{"formula": "missing oxygen atom in an amorphous InGaZnO4 network quenched at 3 K/ps", "case": "168-atom sample no. 8, Fermi level at the conduction band minimum, against ½O2", "xc": "HSE", "remark": "a learned potential made the glass; not checked against measurements; corrected for the glass's own relaxation", "formation energy of the most stable site plus percolation barrier for migration, charge +2 [eV]": 3.86}